DFT results

| formula | system | functional | remark | result |
|---|---|---|---|---|
| the aqueous cleavage of the W-O bond of WO2(OH)-OWO2OH (a cluster model of WO3) by H2O2 (keeping its O-O bond) | 3 further explicit waters, etchant at 1 mol/L, a path on which the metal first binds the new group | ωB97M-V/SMD//B3LYP-D4 | this method missed its lab check; includes the metal's uptake of water; the metal may hold too few waters; forms with a further bridge, which can be much lower, were left out | ΔE_el of INT3 relative to the separated reactants, bond intact and a new non-water group on the metal -125.7 kJ/mol; electronic energy ΔE of transition state 4 (H transfer) with respect to the free reactants -61.5 kJ/mol; electronic energy of the fourth intermediate relative to the separated reactants (with the bond whole and a new group other than water on the metal) -111.4 kJ/mol; electronic energy of the fifth transition state (W–O bond breaking) relative to the isolated reactants -85.4 kJ/mol; electronic energy of the product complex relative to the isolated reactants -100.1 kJ/mol |
| HF-mediated Ge–O bond scission in the GeO2 model cluster Ge(OH)3-OGe(OH)3 in water | cluster-continuum, 1 added explicit waters, etchant at 1 M, addition–elimination via an adduct | ωB97M-V/SMD//B3LYP-D4 | this method missed its lab check | relative electronic energy of intermediate 3 (adduct, separated reactants as zero) -45.0 kJ/mol; electronic energy ΔE of transition state 4 (Ge–O bond rupture) referenced to the free reactants -38.8 kJ/mol; electronic energy of the product complex relative to the isolated reactants -60.0 kJ/mol |
| Si-N cleavage reaction in silicon nitride wet etching by aqueous HF2⁻ (model cluster SiF3-NHSiF3) | 1 M etchant, 3 more waters treated explicitly, associative channel | ωB97M-V/SMD//B3LYP-D4 | this method missed its lab check | relative electronic energy of intermediate 3 (adduct, separated reactants as zero) -104.3 kJ/mol; ΔE_TS4 for 2-fold H transfer vs. separated reactants -81.7 kJ/mol; TS5 (H transfer) ΔE_el vs. infinitely separated reactants -120.0 kJ/mol; electronic energy change from the separated reactants to the fifth intermediate (an adduct) -121.4 kJ/mol; ZPE-uncorrected electronic energy of TS6 relative to separated reactants, Si-N breaking -118.8 kJ/mol; electronic energy of the product complex relative to the isolated reactants -170.9 kJ/mol |
| H3O⁺-mediated Si–O bond hydrolysis in Si(OH)2F–OSi(OH)3 (SiO2 cluster model) in aqueous solution | cluster-continuum, 1 added explicit waters, etchant at 1 M, addition–elimination via an adduct | ωB97M-V/SMD//B3LYP-D4 | this method missed its lab check; with so few waters the separated reactants lie too high, so the etchant seems too reactive | relative electronic energy of intermediate 3 (adduct, separated reactants as zero) 21.4 kJ/mol; electronic energy of the product complex relative to the isolated reactants -18.2 kJ/mol |